Sc4Sb3Se (Cmmm), neutral Sb-on-Sc antisite (next to 4 Sb and 2 Se), 32-atom cell, from the pure elements / HSE06 hybrid DFT (remark: doubtful: it includes the strain energy of another functional's geometry) / formation enthalpy: 3.48 eV
MnFe$_2$Co (P$\bar{6}$m2, no. 187), (11$\bar{2}$0) slab, 6.1 Å thick / vdW-DF-C09 (remark: doubtful) / net spin moment: 1.21 Bohr magnetons per atom
La$_2$NiS (Cmcm, no. 63), (001) slab, 4.1 Å thick / HSE06 hybrid DFT (remark: doubtful: it includes the strain energy of another functional's geometry) / surface energy per unit area: 0.97 J m-2
wurtzite-derived Mg2SbN3 (Cmc21), (100) surface, 15.4 Å film / r2SCAN meta-GGA / ionisation energy: 5.06 eV